At the r2SCAN+D4+SOC level, Si on the P site (Si_P) in FrGaP (francium gallium phosphide) (Immm, No. 71) (Si doping level: 16.7%) shows a D(E) averaged from about 0.4 eV below to about 0.4 eV above EF of 0.260 states/eV per atom.
According to r2SCAN+SOC, a neutral Au vacancy (next to 4 Al and 8 Pd) in Pd4Au3Al (I4/mmm) (32-atom cell, from the pure elements) (remark: doubtful: it includes the strain energy of another functional's geometry) has a defect formation enthalpy ΔHf of 1.05 eV.
According to r2SCAN+SOC, MgLaAu4Zn2 (R-3m) has a computed E_gap of 0.00 eV.
According to HSE06 hybrid DFT, an intermetallic Ti5Ru4Cu(101) slab (P4/m, No. 83) (thickness t = 11.1 Å) has a computed E_gap of 0.00 eV.